Crystal & Symmetry & Case & Functional & Remark & Result \\
\hline
B$_{2}$S$_{2}$Te$_{9}$ & C2 & - & HSE06+D3(BJ) & without LO-TO splitting & maximum zone-center phonon frequency (no LO-TO splitting) 576 cm^-1 \\
AgBS$_{2}$ & Cc & at 4 GPa & r2SCAN & - & static dielectric constant κ 9 \\